Calculated properties

Task: estimate the PBEsol+DMFT result for ZnMn3O7 (R-3, no. 148) (remark: not the ground state).
Answer: largest lasting moment of a d shell in the paramagnet 2.932 μB and largest instantaneous moment of a d shell 3.135 μB